Computed values

1. monoclinic FeBaNO5 (Cm): PBE+U ΔHf -1.72 eV/atom
2. rhombohedral PtIrGe2Si2 (R-3m): MACE-MPA-0 (machine-learned potential) cell volume per atom 17.0 A^3/atom